DFT results

formula & symmetry & functional & remark & formation enthalpy [eV atom⁻¹] \\
\hline
monoclinic ordered GaTe₀.₆₂₅S₀.₃₇₅ & Pm & rev-vdW-DF2 & - & -0.44 \\
tetragonal W₈Ru & I4/mmm & SCAN+rVV10 & doubtful: it includes the strain energy of another functional's geometry & 0.09 \\
tetragonal Er₂RuAu₃Sn₂ & P4̄m2 & PET-OMat-S (machine-learned potential) & - & -0.51 \\
VWGe4 & C2/m & DFT-LDA & doubtful: it includes the strain energy of another functional's geometry & -0.13 \\
orthorhombic Pd₄BiAs₃ & Imm2 & TM & doubtful: it includes the strain energy of another functional's geometry & -0.33 \\
tetragonal SrPbZnReO₆ & I4̄ & GGA-PBEsol & - & -1.81 \\
hexagonal ZrMn₆Ge₆ & P6/mmm & GGA-PBEsol & - & -0.37 \\
hexagonal BaMgAu & P6̄2m & PET-OMAD-S (machine-learned potential) & - & -0.49 \\
orthorhombic BeZn₃Te₂S₂ & Cmm2 & r²SCAN & - & -0.72 \\
tetragonal Ta₂Co₃Ni₃Al₄ & I4/mmm & LAK & doubtful: it includes the strain energy of another functional's geometry & -0.33 \\
monoclinic ZrTi₃V₂C₆ & C2/m & HSE & doubtful: it includes the strain energy of another functional's geometry & -0.80 \\
tetragonal CaMgAgInSe₄ & I4̄ & HSE & - & -1.11 \\
orthorhombic LaGaSe₂ & Pmc2₁ & GGA-PBEsol & - & -1.41 \\
monoclinic Sn₃SiSeO₇ & C2 & HSE & doubtful: it includes the strain energy of another functional's geometry & -1.41 \\
VMo & Fd-3m & PET-OMAD-S (machine-learned potential) & - & -0.12 \\
monoclinic SrPt₂InSb & P2₁/m & PET-MAD-S 1.6 (machine-learned potential) & - & -0.87 \\